Computed values

Crystal	Case	Functional	Remark	Net spin on all the Cl atoms [electrons]	Net spin on all the F atoms [electrons]	Net spin on all the O atoms [electrons]	Net spin on all the Zr atoms [electrons]
monoclinic zirconium(IV) oxide	chlorine–fluorine defect pair (Cl_O–F_i), charge state +1, total spin 1/2, O site with CN = 3 (avg. O–Zr 2.09 Å), point group ≈ C1	HSE06	this charge is never the stable one	0.24	0.01	0.77	-0.02